Simulation summary

r2SCAN predicts that Ag2CO3 (P21/m) (+2% uniaxial strain along [001], other dimensions held) has a CBM effective mass of 0.72 m_0.
PBEsol predicts that AgCd2SbSe4 (Cm) (remark: doubtful) has a CBM effective mass of 0.38 m_0.
HSE06 gives KCaSbCl6 (P312) (remark: doubtful) a CBM effective mass of 1.17 m_0.
rVV10 gives C2H6N10O2 (P-1) (-2% biaxial strain in the (001) plane) (remark: doubtful) a CBM effective mass of 3.95 m_0.
HSE06 predicts that Ca₂C₃ (calcium carbide) (Pnnm) (remark: doubtful) has a CBM effective mass of 0.66 m_0.
HSE06+D3(BJ) gives C8H12P4 (P-1) a CBM effective mass of 1.73 m_0.
r2SCAN+D3(BJ) gives CHBr₃ (P6₃) (under 3 GPa) a CBM effective mass of 0.90 m_0.
HSE06+D3 gives C6H3Cl3 (C2/c) (at 3 GPa) a CBM effective mass of 2.50 m_0.